First-principles data

formula  system  method  remark  log10(ν / s⁻¹) of the reaction out of the adsorbed state at 250 °C  decadic logarithm of the rate coefficient in s⁻¹ for reaction out of the adsorbed state at 250 °C
bare Cu(111) surface  reaction RuO4 → RuO3* + O* at a full inhibitor layer of butyltrihydroxysilane (bound by Si(nBu)(OH)3 → SiC4H11O3* + ½ H2; 5.4 per nm²), lateral cell area 1.48 nm², under 10 Pa of gas  transition-state theory on r2SCAN+rVV10  not checked against measurements; a higher saddle may lie on the way; from a constrained structure, not a true saddle; the inhibitors move aside, over an unknown barrier; the reference layer relaxed to a lower form; with estimated vibrations  11.6  -6.0
bare W(110) surface  reaction HfCl4 → HfCl3* + Cl* at a full inhibitor layer of butanethiol (bound by BuSH → C4H9S* + ½ H2; 6.1 per nm²), less one molecule per cell,, lateral cell area 1.48 nm², under 10 Pa of gas  transition-state theory on r2SCAN+rVV10  not checked against measurements; from a constrained structure, not a true saddle; the inhibitors move aside, over an unknown barrier; the reference layer relaxed to a lower form; the top may be a constrained point on the way into the layer; the top of the way in, as none of the reaction's own was located; with estimated vibrations  12.1  2.3